formula & case & theory & remark & common logarithm of the net per-site reaction rate in s⁻¹ at 250 °C, competition from other reactions ignored & common logarithm of the net per-site reaction rate in s⁻¹ at 400 °C, competition from other reactions ignored & common logarithm of the net per-site reaction rate in s⁻¹ at 550 °C, competition from other reactions ignored \\
\hline
a-SiO$_2$ (4.1 OH/nm²) & reaction [C4H9O3P]H* + MoO2Cl2 → [C4H9O3P]MoO2Cl* + HCl at a full inhibitor layer of butylphosphonic acid (bound by BuPO3H2 + OH* → PC4H10O3* + H2O; 3.4 per nm²), less one molecule per cell,, 10 Pa gas pressure, 1.45 nm² cell & transition-state theory on optB88-vdW//r²SCAN+rVV10 & not checked against measurements; a chelated product may be lower; one patch of a glass that a learned potential made; the slab has a lower form; with estimated vibrations & 4.1 & 3.8 & 3.5 \\